Computed values

Q: What does DFT (PBEsol) give for silicon substituting for phosphorus (next to 2 Cd and 2 Ta) in Cd2GaTaP4 (Pmm2) (1 out of 16)?
A: The net spin moment of the cell is 0.925 μB and the largest spin moment on one atom is 0.104 μB.

Task: estimate the rSCAN result for Sr substituting for Cs (10-fold site) in Cs2P3 (Fmmm) (25% Sr).
Answer: net spin moment of the cell 0.983 μB and largest spin moment on one atom 0.071 μB

Task: estimate the optB88-vdW+U result for chlorine substituting for oxygen (site 4 of 8) in NiS2O8 (R3) (1 out of 24).
Answer: net spin moment of the cell 1 μB and largest spin moment on one atom 1.673 μB

Q: What does DFT (PBEsol) give for a neutral Zr-on-Ba antisite in Ba2ZrSnO6 (Fm-3m) (40-atom cell) (remark: doubtful)?
A: The net spin moment of the cell is 1.924 μB.